crystal  case  method  remark  result
*CH3CH(CH3)O → *CH3C(CH3)O + *H over Ni(111)  -  optB88-vdW//rev-vdW-DF2  the same calculation in rev-vdW-DF2 missed its lab check  barrier height from the adsorbed reactant to the transition state 0.96 eV
*SiH2Cl2 → *SiHCl2 + *H over Mo(110)  -  RPBE//rev-vdW-DF2  it probably has a faster way to split; further bonds break past the saddle  barrier height from the adsorbed reactant to the transition state 0.03 eV; saddle-point energy with respect to the gaseous reactant -1.63 eV
reaction star-C4* → CCC* + C* on Ni-terminated δ-Ni2Si(100) (axes b < a < c)  star-C4: three bare carbon atoms around a fourth  r2SCAN+rVV10//rev-vdW-DF2  the same calculation in rev-vdW-DF2 missed its lab check; the surface itself rearranges  barrier height from the adsorbed reactant to the transition state 0.73 eV
decomposition of surface-bound RuCl(CO)₂ to surface-bound RuCl(CO) and CO on aluminum-terminated RuAl(100)  -  rev-vdW-DF2  this method missed its lab check  barrier height from the adsorbed reactant to the transition state 1.64 eV
decomposition of adsorbed Hf(NH2)Cl2 to adsorbed HfCl2 and adsorbed NH2 on Hf/N-terminated HfN(100)  -  rev-vdW-DF2  this method missed its lab check  barrier height from the adsorbed reactant to the transition state 0.93 eV
BH2OC(CF3)(CHC(CF3)(O))(a) → BHOC(CF3)(CHC(CF3)(O))(a) + H(a) on copper(111)  -  optB88-vdW//rev-vdW-DF2  the same calculation in rev-vdW-DF2 missed its lab check  barrier height from the adsorbed reactant to the transition state 0.39 eV; saddle-point energy with respect to the gaseous reactant 0.12 eV
C2H2* dissociation to CHC* + H* on Si-terminated RhSi(011), a MnP-type structure indexed with b < a < c  -  RPBE//rev-vdW-DF2  -  barrier height from the adsorbed reactant to the transition state 1.42 eV; saddle-point energy with respect to the gaseous reactant -0.20 eV
reaction Si2H6* → 2 SiH3* on Si-terminated CoSi2(111) precovered with 3.6 CO per nm²  1.12 nm² cell  RPBE//rev-vdW-DF2  the reactant is unbound in this method, so this means little  barrier height from the adsorbed reactant to the transition state 1.50 eV